Simulation summary

We ran rev-vdW-DF2 on CHCCHCHC on Al/Cu-terminated η2-CuAl(001) (axis setting b < c < a) and found that its net Bader charge on the adsorbate is -2.89 e, its work function change on adsorption (one adsorbate per 1.23 nm²) is 0.18 eV and its highest harmonic wavenumber of the adsorbate is 3022 cm-1.
When adsorbed SiH₂I₂ on Si-terminated TaSi₂(101̄2) carrying 15.7 pre-adsorbed F per nm² (1.53 nm² cell) is calculated with rev-vdW-DF2 (remark: the surface itself rearranges; it may split as it lands; the layer has a lower arrangement that the search missed; the search may have missed a lower arrangement of the layer; may include a further rebuilding of the surface), the net Bader charge on the adsorbate is 0.22 e, the work function change on adsorption is -0.68 eV and the highest harmonic wavenumber of the adsorbate is 2227 cm-1.
When CH₃CH₂O adsorbed on Ru(0001) precovered with 0.6 cymene per nm² (1.59 nm² cell, cymene: p-cymene) is calculated with rev-vdW-DF2, the net Bader charge on the adsorbate is -0.49 e, the work function change on adsorption is -0.31 eV and the highest harmonic wavenumber of the adsorbate is 3007 cm-1.
When pyridine adsorbed on GaN(10-10), with one OH on each top Ga and one H on each top N (coverage 1.01 per nm², intact) is calculated with r2SCAN+rVV10, the net Bader charge on the adsorbate is 0.05 e and the vacuum level shift on adsorption is -0.59 eV.
We ran rev-vdW-DF2 on SiH₃ adsorbed on the Si-terminated Mo₃Si(110) surface precovered with 14.8 Si atoms/nm² (1.35 nm² cell) (remark: the surface itself rearranges; the layer has a lower arrangement that the search missed) and found that its net Bader charge on the adsorbate is 0.09 e, its work function change on adsorption is -0.03 eV and its highest harmonic wavenumber of the adsorbate is 2150 cm-1.
We ran r2SCAN+rVV10 on SF₆ adsorbed on hydroxylated m-HfO₂(001), 7.6 bridging OH nm⁻² (coverage 0.95 per nm², intact) and found that its net Bader charge on the adsorbate is -0.03 e and its vacuum level shift on adsorption is -0.19 eV.
When NH3 adsorbed on Mo(321) precovered with 7.2 Br per nm² (1.11 nm² cell) is calculated with rev-vdW-DF2, the net Bader charge on the adsorbate is 0.07 e, the work function change on adsorption is -0.22 eV and the highest harmonic wavenumber of the adsorbate is 3403 cm-1.
When Mo(CO)₆ on clean AlN(101̄0) (coverage 1.08 per nm², intact) is calculated with r2SCAN+rVV10 (remark: a bond of the surface opens), the net Bader charge on the adsorbate is -1.30 e and the vacuum level shift on adsorption is 1.13 eV.
We ran r2SCAN+rVV10 on WCl5 adsorbed on bare hexagonal La2O3(0001) (coverage 0.83 per nm², intact) and found that its net Bader charge on the adsorbate is -0.49 e, its vacuum level shift on adsorption is 1.04 eV and its magnitude of the adsorbate's Hirshfeld spin moment is 1.00 μB.
We ran rev-vdW-DF2 on the Si-precovered (16.2 adatoms/nm²) mixed Co/Si termination of CoSi(100) with one Cl adatom added (1.17 nm² cell) (remark: the surface itself rearranges; the layer rearranges into a lower form than its reference; the layer is metastable) and found that its net Bader charge on the adsorbate is -0.74 e, its work function change on adsorption is 0.46 eV and its highest harmonic wavenumber of the adsorbate is 325 cm-1.
When Cl-precovered Rh(211) (5.6 Cl per nm²) with adsorbed H₂O (1.07 nm² cell) is calculated with rev-vdW-DF2, the net Bader charge on the adsorbate is 0.08 e, the work function change on adsorption is -0.25 eV and the highest harmonic wavenumber of the adsorbate is 3556 cm-1.
When SiFN(CH3)2 adsorbed on Si-terminated HfSi(210) (axes b < c < a) is calculated with rev-vdW-DF2, the net Bader charge on the adsorbate is -0.40 e, the work function change on adsorption (one adsorbate per 1.07 nm²) is -0.22 eV and the highest harmonic wavenumber of the adsorbate is 3015 cm-1.